When Y2LaSr3Te6 (C2/m, monoclinic) is calculated with r²SCAN+rVV10, the ΔE_f is -1.8 eV/atom. We ran r2SCAN meta-GGA on pyrite-type plumbic oxide and found that its mean Bader atomic volume of lead is 13.7 Å^3 and its mean Bader atomic volume of oxygen is 12.4 Å^3.